DFT results

Formula & Symmetry & System & Functional & Calculated bandgap energy [eV] \\
\hline
gallium aluminum antimonide (Ga$_3$AlSb$_4$) & No. 115 & - & N12 & 0.27 \\
silver copper gallium oxide (AgCuGa$_2$O$_4$) & No. 187 & under 1.5 GPa pressure & PBEsol & 0.47 \\
TiVCN & No. 129 & - & HISS+SOC & 0.00 \\
Sr2CaAu & Amm2 & - & HSE06 & 0.00 \\